Relaxed structures from a DFT study of C on As's site in Al8SbAs7 (F-43m)

They can include metastable forms and reference structures, such as a clean host or a free molecule. Learned potentials proposed many of the starting structures, and made any amorphous part.

A periodic cell (Al32As27CSb4, charge -1), relaxed in r2SCAN:
64
Lattice="0 11.485 0 -11.485 0 0 0 0 11.485" pbc="T T T"
Sb -0.001 0 -0.001
As -2.87 2.879 0
As -8.603 8.611 0.001
Al -9.985 1.495 1.486
Al -4.318 1.468 1.461
Al -7.23 4.253 1.508
Al -1.463 4.324 1.463
Al -10.017 7.164 1.459
Al -4.253 7.234 1.512
Al -7.158 10.021 1.46
Al -1.494 9.987 1.491
As -2.875 0.006 2.871
As -11.483 2.88 2.87
As -5.723 2.943 2.936
As -2.94 5.728 2.937
As -8.541 5.76 2.933
As -5.761 8.544 2.94
As -11.474 8.606 2.874
As -8.603 11.481 2.872
Al -7.227 1.512 4.246
Al -9.971 4.257 4.247
Al -1.512 7.233 4.249
Al -4.251 9.971 4.248
Al -1.463 1.467 4.313
Al -10.018 10.021 4.317
Al -4.559 4.56 4.561
Al -6.923 6.92 4.561
As -11.482 0.005 5.737
As -8.54 2.943 5.746
As -2.935 2.94 5.723
Sb -11.483 5.746 5.742
C -5.735 5.747 5.735
As -8.54 8.55 5.721
Sb -5.741 11.483 5.742
As -2.938 8.545 5.756
Al -6.919 4.566 6.915
Al -4.559 6.92 6.921
Al -10.014 1.468 7.156
Al -4.249 1.514 7.229
Al -1.513 4.254 7.231
Al -9.967 7.237 7.227
Al -7.231 9.971 7.233
Al -1.461 10.02 7.157
As -5.751 2.947 8.537
As -8.538 5.734 8.537
As -2.937 5.761 8.544
As -5.721 8.545 8.54
As -8.603 0.01 8.603
As -11.474 2.882 8.6
As 0 8.61 8.601
As -2.873 11.48 8.6
Al -7.157 1.469 10.013
Al -1.489 1.495 9.983
Al -10.015 4.327 10.012
Al -4.248 4.253 9.97
Al -7.229 7.237 9.968
Al -1.461 7.166 10.015
Al -9.988 9.995 9.987
Al -4.319 10.021 10.014
As -5.738 0.004 11.479
As -8.602 2.882 11.471
As -11.482 5.743 11.479
Sb -5.74 5.745 11.479
As -2.878 8.606 11.473

A periodic cell (Al32As27CSb4, charge +1), relaxed in r2SCAN with forces of up to 0.21 eV/Å left:
64
Lattice="0 11.485 0 -11.485 0 0 0 0 11.485" pbc="T T T"
Sb -11.469 0.003 -0.001
As -8.563 2.871 0.009
Sb -5.739 5.732 0.041
As -2.841 8.617 0.01
Al -4.031 1.185 1.174
Al -1.411 4.33 1.448
Al -10.113 7.24 1.392
Al -9.966 1.486 1.483
Al -7.351 4.368 1.547
Al -4.221 7.235 1.506
Al -7.164 9.977 1.486
Al -1.475 10.014 1.505
As -0.02 2.844 2.841
As -8.792 5.804 2.842
As -8.567 0.01 2.871
As -2.838 5.765 2.905
As -5.775 8.476 2.929
As -11.466 8.669 2.881
As -2.889 11.472 2.928
As -6.137 3.501 3.512
Al -10.061 4.231 4.241
Al -1.435 7.25 4.241
Al -4.345 9.954 4.243
Al -1.41 1.451 4.327
Al -7.052 6.72 4.335
Al -9.948 10.004 4.329
Al -7.351 1.534 4.374
Al -4.244 4.554 4.561
C -6.117 5.072 5.079
Sb -5.731 0.039 5.74
As -8.463 8.475 5.691
As -2.844 8.652 5.708
As -11.451 11.456 5.729
As -8.786 2.838 5.804
As -2.826 2.909 5.776
Sb -11.47 5.773 5.768
Al -7.049 4.324 6.733
Al -10.106 1.394 7.235
Al -4.21 1.504 7.238
Al -9.912 7.234 7.231
Al -7.225 9.979 7.183
Al -1.382 10.069 7.183
Al -1.427 4.253 7.256
Al -4.014 7.458 7.446
As -5.759 2.925 8.479
As -8.464 5.694 8.472
As -2.837 0.005 8.618
As -2.852 5.72 8.646
As -11.453 8.602 8.597
As -5.746 8.641 8.645
As -8.596 11.468 8.602
As -11.455 2.883 8.66
Al -7.159 1.481 9.98
Al -1.465 1.508 10
Al -4.338 4.245 9.959
Al -9.945 4.328 10.003
Al -7.226 7.176 9.983
Al -9.976 9.992 9.988
Al -1.387 7.191 10.066
Al -4.259 10.064 10.068
As -11.455 5.733 11.45
As -2.873 2.928 11.46
As -8.597 8.606 11.463
As -5.773 11.472 11.476

A periodic cell (Al32As27CSb4, charge -1), relaxed in r2SCAN:
64
Lattice="0 11.485 0 -11.485 0 0 0 0 11.485" pbc="T T T"
Sb -11.481 0.01 0.006
As -11.48 5.735 0.005
As -8.61 8.616 0.005
As -5.731 0.07 0.072
As -8.529 2.894 0.063
As -2.94 2.861 0.074
Sb -5.776 5.682 0.054
Al -1.451 4.307 1.436
Al -10.018 7.139 1.441
Al -7.173 10.072 1.434
Al -9.964 1.5 1.49
Al -4.253 7.213 1.482
Al -1.526 10.03 1.501
Al -4.569 1.685 1.691
Al -6.955 4.01 1.728
As -8.529 5.674 2.844
As -8.531 0.075 2.884
As -2.94 0.069 2.862
As -11.483 2.868 2.869
C -5.735 2.874 2.866
As -2.944 5.669 2.88
As -11.482 8.614 2.869
As -5.74 8.613 2.867
Al -6.952 1.73 4.01
Al -4.57 4.048 4.055
Al -9.963 4.247 4.239
Al -1.524 7.19 4.232
Al -1.453 1.432 4.308
Al -7.172 7.152 4.304
Al -4.249 10.006 4.255
Al -10.012 10.086 4.293
As -11.476 0.007 5.728
Sb -5.762 0.061 5.681
As -8.532 2.853 5.666
As -2.941 2.877 5.671
Sb -11.479 5.729 5.731
As -5.728 5.674 5.666
As -8.605 8.613 5.731
As -2.867 8.605 5.738
Al -10.017 1.445 7.136
Al -7.17 4.308 7.146
Al -4.318 7.136 7.134
Al -4.25 1.485 7.221
Al -1.527 4.235 7.194
Al -9.992 7.233 7.229
Al -7.223 10.018 7.206
Al -1.426 10.056 7.167
As -8.605 0.012 8.609
As -11.482 2.871 8.612
As -5.744 2.873 8.611
As -8.607 5.732 8.605
As -2.874 5.741 8.607
As -5.734 8.612 8.61
As -0.002 8.615 8.611
As -2.869 11.483 8.618
Al -1.527 1.508 10.031
Al -4.252 4.254 10.011
Al -7.231 7.211 10.012
Al -9.991 9.998 9.99
Al -7.17 1.433 10.073
Al -10.017 4.3 10.085
Al -1.43 7.17 10.053
Al -4.322 10.09 10.089
As -2.874 8.618 11.48

A periodic cell (Al32As27CSb4, charge +1), relaxed in r2SCAN with forces of up to 0.23 eV/Å left:
64
Lattice="0 11.485 0 -11.485 0 0 0 0 11.485" pbc="T T T"
As -0.021 5.735 0.005
As -8.609 8.616 0.047
Sb -11.457 11.477 0.076
As -3.023 2.813 0.163
Sb -5.805 5.57 0.185
Al -7.06 10.083 1.316
Al -9.942 1.635 1.384
Al -1.45 4.267 1.428
Al -10.002 7.095 1.439
Al -4.291 7.226 1.487
Al -1.576 10.039 1.508
Al -4.785 1.435 1.579
Al -7.223 3.781 1.608
As -8.01 0.589 2.451
C -6.469 2.136 2.492
As -8.544 5.606 2.842
As -11.464 8.626 2.835
As -3.003 0.067 2.858
As -11.461 2.889 2.867
As -2.801 5.809 2.856
As -5.739 8.643 2.865
Al -1.45 1.432 4.222
Al -7.165 7.137 4.219
Al -6.995 1.754 4.349
Al -9.988 4.264 4.28
Al -1.443 7.28 4.302
Al -4.25 10.003 4.28
Al -10.214 9.878 4.506
Al -3.954 4.651 4.63
As -0.008 0.049 5.719
As -8.559 8.588 5.712
Sb -5.73 0.017 5.786
As -2.845 2.838 5.754
As -8.594 2.914 5.793
Sb -11.479 5.742 5.786
As -5.759 5.771 5.761
As -2.867 8.631 5.777
Al -10.051 1.442 7.197
Al -7.172 4.327 7.232
Al -4.3 7.189 7.223
Al -9.983 7.263 7.248
Al -1.412 10.073 7.188
Al -4.244 1.492 7.294
Al -1.493 4.25 7.289
Al -7.231 9.979 7.263
As -2.812 0.014 8.631
As -5.732 2.891 8.626
As -8.598 5.798 8.62
As -0.002 8.627 8.624
As -8.648 11.454 8.6
As -0.041 2.847 8.656
As -2.892 5.732 8.656
As -5.753 8.568 8.658
Al -7.202 1.412 9.989
Al -10.096 4.378 9.979
Al -10.001 9.981 10.025
Al -4.253 10.025 9.992
Al -1.543 1.5 10.131
Al -4.26 4.243 10.073
Al -7.212 7.164 10.115
Al -1.431 7.175 10.064
As -8.654 2.936 11.29
As -5.7 11.45 11.313
As -2.881 8.596 11.483

A periodic cell (Al64As55CSb8, charge -1), relaxed in r2SCAN:
128
Lattice="-11.485 0 11.485 0 11.485 11.485 -11.485 11.485 0" pbc="T T T"
As -2.868 2.872 0.007
Sb -5.741 5.74 0.003
As -8.609 8.616 0.012
As -2.866 0.007 2.873
As -5.735 2.871 2.871
As -2.868 5.735 2.87
As -8.618 5.751 2.874
As -11.483 8.612 2.887
Al -4.307 4.31 4.313
Al -7.167 7.179 4.305
Al -10.015 10.091 4.297
Al -12.901 12.925 4.302
Sb -5.739 0.002 5.741
As -5.746 5.738 5.745
As -8.618 8.612 5.731
As -2.878 8.614 5.749
As -11.477 11.488 5.738
As -14.35 14.352 5.736
As -8.619 2.869 5.751
Al -10.017 12.931 7.135
Al -7.17 4.3 7.183
Al -9.997 7.233 7.235
Al -4.317 7.177 7.18
Al -7.242 10.018 7.209
Al -12.922 10.056 7.172
Al -15.738 12.988 7.245
Al -12.975 15.733 7.242
As -8.611 0.008 8.619
As -11.482 2.886 8.613
As -8.617 5.73 8.614
As -2.875 5.749 8.617
As -17.215 8.613 8.613
As -11.496 8.613 8.615
As -5.76 8.614 8.613
As -0.004 8.613 8.616
As -14.363 11.485 8.625
As -8.619 11.497 8.613
As -2.877 11.479 8.613
As -11.483 14.341 8.616
As -17.232 14.357 8.636
As -8.61 17.216 8.611
Al -7.239 7.207 10.019
Al -9.996 9.992 9.993
Al -4.318 10.049 10.049
Al -7.171 12.925 10.046
Al -13.019 12.995 10.033
Al -15.732 15.747 10.021
Al -10.062 15.796 10.049
Al -10.016 4.298 10.092
Al -12.923 7.171 10.056
Al -15.811 10.089 10.091
Al -18.665 12.913 10.088
Al -12.918 18.659 10.055
As -11.478 5.737 11.489
As -14.363 8.623 11.487
As -8.616 8.611 11.496
As -2.876 8.613 11.478
Sb -22.963 11.492 11.492
Sb -11.493 11.491 11.491
As -5.749 11.485 11.485
As -8.619 14.355 11.477
Sb -17.268 17.169 11.545
As -11.493 17.224 11.491
As -17.21 11.556 11.556
As -14.43 14.343 11.56
As -20.018 14.384 11.553
Al -12.903 4.302 12.925
Al -10.017 7.136 12.929
Al -7.171 10.046 12.925
Al -18.663 10.087 12.914
Al -4.308 12.914 12.915
Al -12.951 15.799 12.915
Al -10.061 18.664 12.918
Al -15.739 7.244 12.989
Al -13.02 10.033 12.996
Al -21.434 12.976 12.976
Al -9.999 12.986 12.987
Al -7.242 15.732 12.981
Al -15.731 18.693 12.966
Al -12.975 21.471 12.98
Al -16.056 13.173 13.174
Al -18.443 15.497 13.215
As -11.483 8.615 14.341
As -14.43 11.558 14.345
As -20.018 17.159 14.326
As -17.233 8.633 14.36
As -8.619 11.477 14.358
As -20.017 11.553 14.384
As -22.945 14.357 14.356
C -17.226 14.355 14.356
As -11.51 14.355 14.358
As -14.431 17.154 14.372
As -17.234 20.077 14.353
Al -18.444 13.214 15.499
Al -16.057 15.539 15.54
Al -12.975 7.241 15.733
Al -15.733 10.02 15.747
Al -7.24 12.979 15.733
Al -21.434 15.737 15.737
Al -9.998 15.724 15.726
Al -13.019 18.68 15.718
Al -15.739 21.467 15.723
Al -10.062 10.047 15.797
Al -12.951 12.911 15.802
Al -18.666 18.624 15.798
As -8.611 8.608 17.218
Sb -17.267 11.544 17.171
As -11.494 11.485 17.227
As -20.017 14.328 17.16
As -14.43 14.369 17.155
Sb -22.963 17.221 17.221
As -17.208 17.159 17.157
Sb -11.493 17.221 17.221
As -14.362 20.089 17.225
Al -18.664 15.8 18.624
Al -15.808 18.623 18.623
Al -12.92 10.05 18.661
Al -10.062 12.914 18.666
Al -15.733 12.966 18.693
Al -13.019 15.716 18.679
Al -21.474 18.719 18.722
Al -18.722 21.473 18.724
As -17.234 14.354 20.079
As -14.362 17.224 20.088
Al -12.975 12.979 21.471
Al -15.739 15.724 21.469
Al -18.721 18.724 21.474
Al -21.473 21.476 21.48

A periodic cell (Al32As27CSb4, charge -1), relaxed in HSE06:
64
Lattice="0 11.485 0 -11.485 0 0 0 0 11.485" pbc="T T T"
Sb -11.48 0.013 0.013
As -11.483 5.733 0.004
As -8.605 8.619 0.01
As -2.872 8.616 0.002
As -5.717 0.074 0.062
As -2.944 2.847 0.071
As -8.533 2.903 0.066
Sb -5.778 5.687 0.057
Al -1.463 4.306 1.429
Al -10.018 7.139 1.436
Al -7.167 10.084 1.428
Al -9.955 1.502 1.503
Al -4.247 7.213 1.495
Al -1.527 10.026 1.511
Al -4.573 1.686 1.689
Al -6.959 4.012 1.728
As -8.532 5.676 2.837
As -8.527 0.066 2.895
As -2.941 0.078 2.852
C -5.738 2.874 2.866
As -0.005 2.874 2.866
As -2.94 5.664 2.89
As -11.476 8.611 2.867
As -5.749 8.613 2.868
Al -6.954 1.728 4.01
Al -4.572 4.05 4.052
Al -9.953 4.239 4.237
Al -1.529 7.202 4.229
Al -4.244 10.006 4.243
Al -1.454 1.431 4.307
Al -7.171 7.141 4.306
Al -10.021 10.089 4.294
As -11.48 0.009 5.736
Sb -5.766 0.056 5.679
As -8.525 2.846 5.671
As -2.939 2.887 5.66
Sb -11.482 5.729 5.722
As -5.719 5.67 5.669
As -8.607 8.613 5.719
As -2.874 8.61 5.741
Al -10.015 1.447 7.138
Al -7.169 4.308 7.146
Al -4.318 7.137 7.139
Al -4.244 1.494 7.214
Al -1.527 4.23 7.197
Al -9.988 7.233 7.226
Al -7.232 10.012 7.21
Al -1.43 10.055 7.171
As -8.606 0.015 8.612
As -2.874 0.001 8.615
As -11.478 2.87 8.611
As -5.744 2.869 8.612
As -8.609 5.73 8.606
As -2.872 5.739 8.606
As -5.731 8.615 8.61
As -0.001 8.612 8.61
Al -1.527 1.509 10.025
Al -4.249 4.249 10.012
Al -7.234 7.215 10.008
Al -9.989 9.995 9.991
Al -7.175 1.437 10.081
Al -10.019 4.299 10.084
Al -1.433 7.171 10.053
Al -4.315 10.084 10.087

A periodic cell (Al32As27CSb4, net moment 1 μB), relaxed in HSE06:
64
Lattice="0 11.485 0 -11.485 0 0 0 0 11.485" pbc="T T T"
Sb 0.001 0.009 0.01
Sb -5.796 5.675 0.05
As -0.001 5.733 0.005
As -8.611 8.619 0.013
As -5.718 0.076 0.073
As -2.952 2.842 0.077
As -8.528 2.91 0.063
Al -1.457 4.306 1.429
Al -10.021 7.138 1.439
Al -7.165 10.083 1.431
Al -9.945 1.513 1.503
Al -4.235 7.218 1.489
Al -1.527 10.03 1.511
Al -4.576 1.686 1.694
Al -6.957 4.01 1.733
As -2.947 0.08 2.848
As -8.528 5.672 2.829
As -8.527 0.068 2.9
C -5.738 2.875 2.864
As -0.011 2.868 2.868
As -2.953 5.654 2.886
As -11.481 8.612 2.866
As -5.752 8.61 2.868
Al -6.946 1.741 4.015
Al -4.579 4.048 4.053
Al -9.945 4.243 4.236
Al -1.523 7.199 4.227
Al -1.456 1.426 4.309
Al -7.173 7.138 4.307
Al -4.225 10.007 4.252
Al -10.021 10.086 4.295
As -11.48 0.007 5.732
Sb -5.777 0.051 5.673
As -8.528 2.839 5.665
As -2.946 2.888 5.654
As -5.719 5.667 5.663
Sb 0 5.721 5.718
As -8.605 8.612 5.72
As -2.869 8.602 5.742
Al -10.018 1.446 7.137
Al -7.169 4.314 7.141
Al -4.322 7.134 7.133
Al -4.227 1.501 7.222
Al -1.526 4.229 7.195
Al -9.983 7.239 7.227
Al -7.228 10.013 7.217
Al -1.423 10.055 7.167
As -8.608 0.017 8.612
As -11.481 2.87 8.609
As -5.756 2.869 8.61
As -8.613 5.728 8.604
As -2.872 5.742 8.6
As -5.729 8.613 8.608
As -0.006 8.612 8.611
As -2.872 11.477 8.617
Al -1.52 1.518 10.032
Al -4.23 4.256 10.014
Al -7.231 7.227 10.009
Al -9.98 9.999 9.993
Al -7.173 1.43 10.086
Al -10.024 4.3 10.085
Al -1.43 7.168 10.054
Al -4.324 10.09 10.091
As -2.874 8.618 11.479

A periodic cell (Al32As27CSb4, charge +1), relaxed in HSE06:
64
Lattice="0 11.485 0 -11.485 0 0 0 0 11.485" pbc="T T T"
As -0.017 5.739 0.011
As -2.877 8.598 0.004
As -8.618 8.614 0.058
Sb -11.463 11.471 0.076
As -3.029 2.803 0.169
Sb -5.815 5.572 0.182
Al -7.059 10.089 1.303
Al -9.937 1.634 1.374
Al -1.451 4.261 1.419
Al -9.998 7.09 1.449
Al -4.296 7.229 1.487
Al -1.586 10.043 1.519
Al -4.788 1.437 1.576
Al -7.218 3.784 1.603
As -8.003 0.593 2.446
C -6.466 2.143 2.496
As -8.532 5.601 2.833
As -2.803 5.804 2.848
As -11.465 8.629 2.823
As -3.014 0.078 2.85
As -11.459 2.887 2.856
As -5.744 8.655 2.857
Al -1.451 1.431 4.207
Al -7.165 7.14 4.205
Al -6.997 1.75 4.35
Al -9.99 4.27 4.268
Al -1.451 7.286 4.29
Al -4.233 9.992 4.269
Al -10.246 9.851 4.537
Al -3.936 4.667 4.655
As -0.019 0.06 5.726
As -8.55 8.585 5.713
Sb -5.715 0.006 5.778
As -2.84 2.821 5.755
As -8.599 2.924 5.786
Sb -0.001 5.748 5.785
As -5.772 5.776 5.762
As -2.861 8.626 5.783
Al -10.044 1.444 7.195
Al -7.172 4.321 7.238
Al -4.296 7.183 7.221
Al -1.411 10.069 7.193
Al -4.247 1.493 7.305
Al -1.501 4.249 7.288
Al -9.978 7.265 7.252
Al -7.233 9.985 7.267
As -2.805 0.017 8.633
As -0.044 2.841 8.646
As -5.735 2.892 8.648
As -8.593 5.8 8.624
As -5.753 8.562 8.649
As -0.004 8.621 8.627
As -8.65 11.458 8.606
As -2.891 5.735 8.659
Al -7.203 1.406 10.004
Al -10.104 4.379 9.971
Al -9.998 9.976 10.025
Al -4.245 10.014 9.982
Al -1.544 1.508 10.133
Al -4.25 4.243 10.081
Al -7.213 7.174 10.12
Al -1.433 7.173 10.069
As -8.652 2.95 11.287
As -5.68 11.446 11.309

A periodic cell (Al32As27CSb4, charge -1), relaxed in DD-RSH-CAM:
64
Lattice="0 11.485 0 -11.485 0 0 0 0 11.485" pbc="T T T"
Sb -11.478 0.012 0.009
As -11.481 5.735 0.005
As -8.608 8.617 0.008
As -5.723 0.073 0.07
As -8.528 2.9 0.065
As -2.944 2.854 0.073
Sb -5.779 5.682 0.057
Al -1.458 4.307 1.433
Al -10.018 7.14 1.442
Al -7.171 10.078 1.432
Al -9.958 1.501 1.495
Al -4.252 7.212 1.486
Al -1.526 10.031 1.505
Al -4.571 1.686 1.691
Al -6.955 4.01 1.729
As -8.528 5.673 2.839
As -8.527 0.073 2.891
As -2.942 0.074 2.856
C -5.736 2.874 2.865
As -0.002 2.87 2.868
As -2.944 5.666 2.886
As -11.482 8.614 2.868
As -5.743 8.613 2.868
Al -6.951 1.729 4.01
Al -4.571 4.048 4.052
Al -9.959 4.244 4.238
Al -1.525 7.192 4.232
Al -1.455 1.431 4.308
Al -7.173 7.147 4.304
Al -4.248 10.008 4.251
Al -10.015 10.087 4.292
As -11.476 0.007 5.731
Sb -5.766 0.061 5.679
As -8.527 2.848 5.666
As -2.943 2.883 5.665
Sb -11.478 5.729 5.727
As -5.723 5.67 5.665
As -8.606 8.613 5.727
As -2.87 8.607 5.738
Al -10.016 1.447 7.136
Al -7.171 4.308 7.145
Al -4.319 7.135 7.135
Al -4.248 1.488 7.217
Al -1.526 4.233 7.193
Al -9.991 7.232 7.228
Al -7.225 10.016 7.208
Al -1.429 10.056 7.168
As -8.607 0.013 8.61
As -2.87 0 8.617
As -11.481 2.871 8.61
As -5.744 2.872 8.61
As -8.608 5.731 8.608
As -2.873 5.741 8.605
As -5.731 8.613 8.61
As -0.003 8.614 8.61
Al -1.525 1.507 10.031
Al -4.252 4.253 10.012
Al -7.23 7.212 10.012
Al -9.991 9.997 9.992
Al -7.172 1.434 10.077
Al -10.018 4.298 10.085
Al -1.431 7.17 10.054
Al -4.32 10.089 10.088
As -2.873 8.619 11.483

A periodic cell (Al32As27CSb4, net moment 1 μB), relaxed in DD-RSH-CAM:
64
Lattice="0 11.485 0 -11.485 0 0 0 0 11.485" pbc="T T T"
Sb 0.001 0.006 0.009
As -11.483 5.735 0.002
Sb -5.79 5.674 0.047
As -8.613 8.617 0.013
As -5.723 0.075 0.07
As -8.531 2.903 0.059
As -2.948 2.851 0.076
Al -1.45 4.309 1.428
Al -10.02 7.136 1.439
Al -7.165 10.082 1.428
Al -9.944 1.516 1.506
Al -4.228 7.228 1.493
Al -1.531 10.027 1.515
Al -4.577 1.687 1.692
Al -6.962 4.007 1.736
As -8.53 5.676 2.837
As -8.531 0.06 2.896
As -2.945 0.081 2.854
C -5.739 2.875 2.864
As -0.01 2.868 2.867
As -2.949 5.654 2.878
As -11.479 8.611 2.864
As -5.757 8.61 2.868
Al -6.953 1.746 4.013
Al -4.578 4.049 4.052
Al -9.946 4.242 4.236
Al -1.525 7.203 4.223
Al -4.219 10.001 4.249
Al -1.451 1.426 4.309
Al -7.173 7.141 4.311
Al -10.024 10.085 4.298
As -11.479 0.007 5.733
Sb -5.778 0.047 5.674
As -8.532 2.845 5.671
As -2.944 2.881 5.653
As -5.723 5.669 5.664
Sb -0.001 5.725 5.722
As -8.608 8.612 5.72
As -2.868 8.6 5.744
Al -10.019 1.444 7.139
Al -7.17 4.317 7.143
Al -4.324 7.133 7.134
Al -4.22 1.506 7.23
Al -1.529 4.226 7.198
Al -9.981 7.244 7.232
Al -7.234 10.007 7.223
Al -1.421 10.055 7.167
As -8.609 0.016 8.611
As -11.479 2.871 8.608
As -5.761 2.868 8.608
As -8.614 5.727 8.607
As -2.87 5.745 8.598
As -5.727 8.613 8.609
As -0.008 8.612 8.611
As -2.871 11.473 8.617
Al -1.523 1.522 10.029
Al -4.223 4.253 10.005
Al -7.234 7.231 10.007
Al -9.978 9.995 9.99
Al -7.175 1.428 10.084
Al -10.024 4.3 10.086
Al -1.428 7.168 10.053
Al -4.325 10.09 10.093
As -2.872 8.619 11.475

A periodic cell (Al32As27CSb4, charge +1), relaxed in DD-RSH-CAM:
64
Lattice="0 11.485 0 -11.485 0 0 0 0 11.485" pbc="T T T"
As -0.02 5.736 0.01
As -2.878 8.594 0.003
As -8.615 8.617 0.054
Sb -11.456 11.475 0.078
As -3.029 2.806 0.166
Sb -5.815 5.568 0.186
Al -7.06 10.088 1.311
Al -9.936 1.632 1.381
Al -1.452 4.261 1.423
Al -10 7.092 1.445
Al -4.299 7.227 1.485
Al -1.582 10.045 1.511
Al -4.786 1.437 1.579
Al -7.22 3.784 1.605
As -7.996 0.599 2.444
C -6.459 2.148 2.498
As -8.536 5.604 2.834
As -2.805 5.807 2.847
As -11.468 8.629 2.823
As -3.01 0.075 2.852
As -11.459 2.887 2.861
As -5.741 8.652 2.862
Al -1.452 1.432 4.213
Al -7.164 7.138 4.21
Al -6.992 1.755 4.349
Al -9.988 4.267 4.273
Al -1.447 7.281 4.293
Al -4.241 9.999 4.277
Al -10.238 9.857 4.525
Al -3.945 4.657 4.642
As -0.015 0.055 5.722
As -8.552 8.587 5.711
Sb -5.724 0.013 5.781
As -2.844 2.824 5.756
As -8.596 2.92 5.79
Sb -11.483 5.743 5.783
As -5.767 5.774 5.763
As -2.864 8.626 5.78
Al -10.049 1.443 7.196
Al -7.173 4.324 7.237
Al -4.3 7.185 7.224
Al -9.98 7.262 7.247
Al -1.413 10.071 7.19
Al -4.247 1.488 7.301
Al -1.496 4.248 7.285
Al -7.231 9.984 7.263
As -2.805 0.015 8.634
As -5.734 2.89 8.638
As -8.595 5.803 8.622
As -0.003 8.622 8.623
As -8.65 11.456 8.602
As -0.044 2.843 8.652
As -2.891 5.732 8.658
As -5.755 8.566 8.656
Al -7.203 1.408 9.999
Al -10.101 4.381 9.972
Al -10.001 9.978 10.025
Al -4.246 10.017 9.987
Al -1.542 1.503 10.136
Al -4.257 4.244 10.079
Al -7.211 7.169 10.122
Al -1.431 7.173 10.066
As -8.652 2.946 11.288
As -5.686 11.448 11.312
